With r²SCAN+U, we obtain for BiFeO3 (R-3) an elastic shear modulus of 25 GPa and a modulus of elasticity in tension of 60 GPa. With r2SCAN, we obtain for CaRuPF (P4/nmm) an elastic shear modulus of 49 GPa and a modulus of elasticity in tension of 127 GPa. With r2SCAN, we obtain for Cu3InO6 (Cmmm) an elastic shear modulus of 76 GPa and a modulus of elasticity in tension of 201 GPa. With r2SCAN, we obtain for Ag3AuGa (Pnma) an elastic shear modulus of 20 GPa and a modulus of elasticity in tension of 56 GPa. Calculations on CsMgScTe3 (Cmcm) with r²SCAN+rVV10 yield an elastic shear modulus of 16 GPa and a modulus of elasticity in tension of 39 GPa. Calculations on Ge2TeS (P2_1/m) with r²SCAN+rVV10 yield an elastic shear modulus of 22 GPa and a modulus of elasticity in tension of 53 GPa. Calculations on CeMn2Ge4O12 (P4/nbm) with r²SCAN+U yield an elastic shear modulus of 52 GPa and a modulus of elasticity in tension of 138 GPa. With r2SCAN, we obtain for CsPd2Sn (Pmmn) an elastic shear modulus of 12 GPa and a modulus of elasticity in tension of 32 GPa. With r2SCAN, we obtain for AlS (R3m) an elastic shear modulus of 16 GPa and a modulus of elasticity in tension of 40 GPa. With r²SCAN+rVV10, we obtain for orthorhombic SiAs2 (Pbam) an elastic shear modulus of 18 GPa and a modulus of elasticity in tension of 43 GPa. With PBEsol, we obtain for Ni12Pt2Si7 (P-6) an elastic shear modulus of 67 GPa and a modulus of elasticity in tension of 183 GPa. Calculations on Cu3Co9O16 (C222) with r2SCAN yield an elastic shear modulus of 65 GPa and a modulus of elasticity in tension of 178 GPa. With r²SCAN+U, we obtain for Bi2FeGaO6 (R3) an elastic shear modulus of 40 GPa and a modulus of elasticity in tension of 107 GPa. Calculations on MgZrIn (Amm2) with r2SCAN yield an elastic shear modulus of 52 GPa and a modulus of elasticity in tension of 129 GPa. With r2SCAN, we obtain for zeta′-Ag2Ga an elastic shear modulus of 29 GPa and a modulus of elasticity in tension of 80 GPa. With r²SCAN+rVV10, we obtain for Sc2Sb (P4/nmm) an elastic shear modulus of 48 GPa and a modulus of elasticity in tension of 120 GPa.